1. rhombohedral CdMnO2 (No. 166), at p = 10 GPa: LDA (remark: doubtful) DOS within ~0.2 eV of EF 0.178 states/eV per atom, electron spin polarization in an energy window around EF 82.54 %
2. Sn3Si5 (Cm), at 8 GPa: LDA DOS within ~0.2 eV of EF 0.137 states/eV per atom
3. monoclinic RuSTe (No. 8): GGA-PBE DOS within ~0.2 eV of EF 0.590 states/eV per atom
4. Re2S3Se (P3m1): LDA DOS within ~0.2 eV of EF 0.744 states/eV per atom
5. tetragonal Sr2TiNbO6 (No. 123): revTPSS DOS within ~0.2 eV of EF 0.194 states/eV per atom
6. trigonal ordered Ta0.75Nb0.25C (No. 156), lattice fixed to that of Ta3NbN4: GGA-PBE DOS within ~0.2 eV of EF 0.706 states/eV per atom
7. orthorhombic Bi3Cu3Sn2 (No. 25): GGA-PBE DOS within ~0.2 eV of EF 0.400 states/eV per atom
8. V2O5 (I4/mmm): r²SCAN DOS within ~0.2 eV of EF 0.246 states/eV per atom
9. tetragonal K2ZrWO6 (No. 123), sheared by +3% between the [110] and [001] axes: r²SCAN DOS within ~0.2 eV of EF 0.088 states/eV per atom, E_strained − E_unstrained 3.031 meV/atom, shear stress 2.423 GPa
10. Nd2PdO4 (I4/mmm): r²SCAN (remark: doubtful) DOS within ~0.2 eV of EF 0.242 states/eV per atom, electron spin polarization in an energy window around EF -26.10 %
11. monoclinic Pt2Pd3RuSi3 (No. 6), under uniaxial strain of -0.75% in the [100] direction: r²SCAN DOS within ~0.2 eV of EF 0.384 states/eV per atom, E_strained − E_unstrained 0.346 meV/atom, σ_uniaxial (tensile > 0) -1.017 GPa
12. InAgSe (P4/mmm): WC (remark: doubtful) DOS within ~0.2 eV of EF 0.485 states/eV per atom, mean magnitude of the group velocity on the Fermi surface 5.541 10⁵ m/s
13. TaVWN3 (Amm2), at 3 GPa: optB86b-vdW DOS within ~0.2 eV of EF 0.413 states/eV per atom
14. L11 PdPt (No. 166), sheared by +3% between the [11-20] and [0001] axes: LDA DOS within ~0.2 eV of EF 1.775 states/eV per atom, mean magnitude of the group velocity on the Fermi surface 3.606 10⁵ m/s, E_strained − E_unstrained 2.263 meV/atom, shear stress 1.707 GPa
15. LaBiRu2O6 (P4/mmm): r²SCAN DOS within ~0.2 eV of EF 0.548 states/eV per atom, electron spin polarization in an energy window around EF -79.29 %, maximum local spin moment 0.868 μ_B
16. monoclinic Hf2ZrTiN4 (No. 10): PW91 DOS within ~0.2 eV of EF 0.369 states/eV per atom
17. HfZrN2 (P-6m2): GGA-PBEsol DOS within ~0.2 eV of EF 0.248 states/eV per atom
18. cubic titanium (No. 229): LDA DOS within ~0.2 eV of EF 2.004 states/eV per atom, mean magnitude of the group velocity on the Fermi surface 3.270 10⁵ m/s, E − E_fcc 37.98 meV/atom
19. MgHfZr2 (Pmm2): GGA-PBEsol DOS within ~0.2 eV of EF 1.128 states/eV per atom
20. tetragonal Ca2TiTaO6 (No. 123), lattice fixed to that of Sr2TiTaO6: PBE+U DOS within ~0.2 eV of EF 0.233 states/eV per atom
21. AlB2-type yttrium diboride (No. 191), +1% (0001) biaxial strain: r²SCAN DOS within ~0.2 eV of EF 0.280 states/eV per atom, mean magnitude of the group velocity on the Fermi surface 6.509 10⁵ m/s, E_strained − E_unstrained 2.840 meV/atom, average of the two in-plane principal stresses (tension taken as positive) 3.842 GPa
22. trigonal BGaAlSb3 (No. 156): GGA-PBEsol DOS within ~0.2 eV of EF 0.043 states/eV per atom
23. Mg2ScAsO2 (I4/mmm), at 4 GPa: GGA-PBE DOS within ~0.2 eV of EF 0.019 states/eV per atom
24. monoclinic Pt3PdSiGe3 (No. 6): GGA-PBEsol DOS within ~0.2 eV of EF 0.257 states/eV per atom